Simulation summary

HISS gives the neutral point defect V_Ca in a sheet of CaPS₃ (40-atom cell) (remark: doubtful) a CBM depth below vacuum of 7.20 eV. r2SCAN gives HfTiN (hafnium titanium nitride) (C2/m) a cell parameter a of 11.09 Å, a b lattice parameter of 3.133 Å and a c of 5.334 Å. N12 predicts that the (100) surface of Y₂RhAl₄Ge₂ (yttrium rhodium aluminum germanide) (I4/mmm) (4.2 Å film) has an electron work function of 3.61 eV. MACE-MPA-0 (machine-learned potential) gives K₂Na₂OBr₂ (I4/mmm) an elastic modulus C11 of 30.85 GPa, an elastic modulus C12 of 5.20 GPa, an elastic modulus C13 of 12.34 GPa, an elastic modulus C33 of 54.84 GPa, an elastic modulus C44 of -25.58 GPa and a highest phonon frequency at q = 0 for the cell used in the calculation of 393.6 1/cm. vdW-DF3-opt2 gives the point defect B_Li in LiNbO3-type lithium metatantalate (1 in 8) a ΔE_sub of 4.00 eV. optB88-vdW predicts that Ta2V3Ni (R-3m) has an average DOS within approximately ±0.4 eV of the Fermi level of 1.147 states/eV per atom. HSE12+SOC gives a (100) film of Sr₂ZnPAs (about 14 Å thick (on the ordered crystal's own axes), with Bi for the outermost P) (remark: doubtful: this k-mesh is coarse for a metal) an electron work function of 3.13 eV. LDA predicts that the neutral point defect Sn_Si in SiSn (Fmmm) (48-atom cell) has an average DOS within approximately ±0.4 eV of the Fermi level of 0.140 states/eV per atom. r2SCAN gives Y3LuSc4In4O2 (Amm2) a volume per atom of 22.3 Å^3/atom. SevenNet-0 (machine-learned potential) gives the (110) surface of MgLaYAg (P4mm) (7.9 Å film) a surface energy γ of 0.58 J/m^2. PBEsol gives a neutral Pt vacancy (next to 4 Al and 8 Pt) in ZrPt6Al (P4/mmm) (32-atom cell, from the pure elements) an E_form of 1.73 eV. r2SCAN+SOC gives the (001) surface of TaGe (P213) (5.1 Å film) an average DOS within approximately ±0.2 eV of the Fermi level of 0.558 states/eV per atom. HISS predicts that the (11-20) surface of SrCaAg₂As₂ (strontium calcium silver arsenide) (P-3m1) (8.9 Å film) has an IP of 3.95 eV. HSE06 gives the (11-20) surface of Ga₃AlP₂Sb₂ (R3m) (6.1 Å film) an IP of 5.38 eV. rVV10 predicts that a sheet of HfV₂SnS₈ (hafnium vanadium tin sulfide) (Pm) (1 layer) has a cleavage energy Ecl of 0.41 J/m^2. PBEsol gives intermetallic ScZr₂Zn₅ (I4/mmm) a bulk elastic modulus of 103 GPa. PBEsol+DMFT gives intermetallic MnFe₃Ni₂ (P4mm) a largest paramagnetic-state d-shell local moment at long times of 3.159 Bohr magnetons and a maximum equal-time d-shell moment of 3.419 Bohr magnetons. r2SCAN predicts that the (11-20) surface of SrNiH₆ (strontium nickel hydride) (R-3m) (4.7 Å film) has a surface energy γ of 0.55 J/m^2. HSE06 predicts that the (100) surface of Mg2YAu (Cmcm) (10.9 Å film) has a calculated energy gap of 0.00 eV. r2SCAN predicts that the point defect Bi_Se in BaTeSe₂ (P4mm) (3.12% Bi) (remark: doubtful) has an average DOS within approximately ±0.4 eV of the Fermi level of 0.207 states/eV per atom. vdW-DF-C09 gives the (100) surface of Co₂PdSi₂ (cobalt palladium silicide) (P4/mbm) (6.6 Å film) a net magnetization of 0.16 μ_B/atom. PBEsol gives the (10-10) surface of Sc₄Au₃Ge (scandium gold germanide) (R-3m) (6.8 Å film) an average DOS within approximately ±0.2 eV of the Fermi level of 0.796 states/eV per atom. HSE06 predicts that the neutral point defect V_In (site 1 of 2) in Cu₂In₂SiS₆ (Cc) (44-atom cell) has a calculated maximum gap around the Fermi energy of 1.053 eV, a calculated energy separation between the highest filled and lowest empty states of 0.272 eV, a cell spin magnetic moment of 1 Bohr magnetons and a largest on-site spin moment of 0.321 Bohr magnetons. PBEsol gives a (100) film of FeSb₂O₆ (about 9 Å thick, with S for the outermost O) a CBM depth below vacuum of 5.55 eV. PBEsol predicts that intermetallic RuRh₂Pt (I-4m2) (remark: without LO-TO splitting) has a highest phonon wavenumber at q = 0 (without LO–TO splitting) of 222 1/cm. HSE12s gives intermetallic Zr₂RhAu₆ (C2/m) an average DOS within approximately ±0.2 eV of the Fermi level of 0.314 states/eV per atom. HSE06 gives a neutral Ti-on-V antisite in TiV2Mn (Immm) (36-atom cell) an average DOS within approximately ±0.4 eV of the Fermi level of 0.734 states/eV per atom. r2SCAN+rVV10 predicts that yttrium indate (P6₃cm) has a formation energy from the elements of -2.92 eV atom⁻¹. r2SCAN gives the (001) surface of LuAgTe₂ (lutetium silver telluride) (P-42₁m) (9.2 Å film) an IP of 5.54 eV. HSE06 gives the (110) surface of Ca3FeN3 (Cmcm) (12.8 Å film) a calculated energy gap of 0.21 eV. HSE06 gives the neutral point defect v_V (site 2 of 2) in V₄AuCuC₂ (vanadium gold copper carbide) (P-6m2) (32-atom cell) an average DOS within approximately ±0.4 eV of the Fermi level of 0.503 states/eV per atom. r2SCAN gives MoCoNi₂Si₅ (molybdenum cobalt nickel silicide) (I-4m2) a calculated energy gap of 0.00 eV.